Computed values

The (100) surface of Sc2MoGa5 (space group I4mm) (12.3 Å film) was studied in PET-OMAD-S (machine-learned potential), where its specific surface energy equals 1.41 J m⁻². The (101̄0) face of Au₆GeBi₂ (space group P3̄m1) (10.1-Å-thick slab) was studied in HSE12 (remark: doubtful: it includes the strain energy of another functional's geometry), where its specific surface energy equals 0.53 J m⁻². Within EAM (force field), the (100) face of Ag₄Al₅ (space group P1̄) (16.1-Å-thick slab) is found to have a specific surface energy of 1.15 J m⁻². Within HISS, the (100) face of Fe₂Ir (space group C2/m) (12.5-Å-thick slab) (remark: doubtful: it includes the strain energy of another functional's geometry) is found to have a specific surface energy of 2.51 J m⁻². The (100) surface of BaIr2In5 (space group Immm) (10.9 Å film) was studied in LDA (remark: doubtful: it includes the strain energy of another functional's geometry), where its specific surface energy equals 1.14 J m⁻². The (010) surface of Y8ZnAl2 (space group C2/m) (7.6 Å film) was studied in SevenNet-l3i5 (machine-learned potential), where its specific surface energy equals 0.68 J m⁻². Within vdW-DF2, the (10-10) surface of wurtzite CdSe (space group P63mc) (3.7 Å film) (remark: doubtful: it includes the strain energy of another functional's geometry) is found to have a specific surface energy of 0.28 J m⁻². Within rMS-RPBEl, the (010) surface of Hg3S2Se (space group Cc) (6.3 Å film) (remark: doubtful: it includes the strain energy of another functional's geometry) is found to have a specific surface energy of 0.07 J m⁻². Within r2SCAN+D3(BJ)-ATM+SOC, the (112̄0) face of LiCaGaF₆ (space group P312) (5.1-Å-thick slab) is found to have a specific surface energy of 0.84 J m⁻². The (100) face of MnFeAl (space group P4/nmm) (5.6-Å-thick slab) was studied in r²SCAN, where its specific surface energy equals 2.00 J m⁻². Within MACE-MPA-0 (machine-learned potential), the (112̄0) face of Zn₄SSe₂Te (space group R3m) (10.0-Å-thick slab) is found to have a specific surface energy of 0.23 J m⁻². The (110) face of Ru₂NiAl₃ (space group P4/mmm) (6.3-Å-thick slab) was studied in HSE06 (remark: doubtful: it includes the strain energy of another functional's geometry), where its specific surface energy equals 2.28 J m⁻². The (100) face of V₂MoB₄ (space group Immm) (4.5-Å-thick slab) was studied in r²SCAN, where its specific surface energy equals 3.52 J m⁻². The (101̄0) face of ScNi₃Ga₂ (space group P6₃/mmc) (7.0-Å-thick slab) was studied in MACE-MPA-0 (machine-learned potential), where its specific surface energy equals 1.63 J m⁻². Within HSE03, the (101) face of MgY₃Ir₂ (space group P4/mmm) (9.9-Å-thick slab) (remark: doubtful: it includes the strain energy of another functional's geometry) is found to have a specific surface energy of 1.44 J m⁻². Within r²SCAN, the (110) face of ZnHfN₂ (space group I4̄2d) (5.0-Å-thick slab) is found to have a specific surface energy of 1.81 J m⁻². Within HSE06, the (100) face of CdSnZn₂Te₄ (space group I4̄) (16.3-Å-thick slab) is found to have a specific surface energy of 0.21 J m⁻². Within HSEsol, the (110) surface of Ti2Al3 (space group P4/m) (8.9 Å film) (remark: doubtful: it includes the strain energy of another functional's geometry) is found to have a specific surface energy of 2.57 J m⁻². Within PBEsol, the (010) face of Ba₂GaSnAs (space group P2₁/m) (9.2-Å-thick slab) is found to have a specific surface energy of 0.67 J m⁻². The (112̄0) face of YVN₂ (space group P6₃/mmc) (7.7-Å-thick slab) was studied in optPBE-vdW (remark: doubtful: it includes the strain energy of another functional's geometry), where its specific surface energy equals 2.08 J m⁻². Within PBEsol, the (110) surface of BaLa8Ir4 (space group C2/m) (4.1 Å film) is found to have a specific surface energy of 0.92 J m⁻². The (101̄0) face of ZrNi₂Si (space group P6₃/mmc) (6.8-Å-thick slab) was studied in MACE-MPA-0 (machine-learned potential), where its specific surface energy equals 2.40 J m⁻². Within HSE12s, the (001) surface of ZrTiSi (space group I4/mmm) (22.0 Å film) (remark: doubtful: it includes the strain energy of another functional's geometry) is found to have a specific surface energy of 1.86 J m⁻². The (001) surface of Hf4NbN5 (space group I4/m) (6.7 Å film) was studied in r²SCAN, where its specific surface energy equals 1.62 J m⁻².